Calculated properties

With TASK, we obtain for a freestanding sheet of antimony phosphide (SbP) (space group #160) (layer count 2) (remark: doubtful) an E_vac − E_CBM of 3.05 eV. Calculations on the MgAgCu₂ (100) surface (space group #119) (thickness t = 7.7 Å) with r²SCAN (remark: doubtful) yield a mean density of states in a window of roughly ±0.2 eV centred on E_F of 0.303 states/eV per atom. Calculations on a freestanding sheet of monoclinic 1T'-tungsten ditelluride (layer count 2) with r²SCAN+rVV10 yield a cleavage energy of 0.36 J m⁻². With r²SCAN, we obtain for a neutral Cu_Pt center (site 1 of 4) in Y₃Pt₈Cu (space group #8) (supercell size: 36 atoms) a mean density of states in a window of roughly ±0.4 eV centred on E_F of 0.519 states/eV per atom.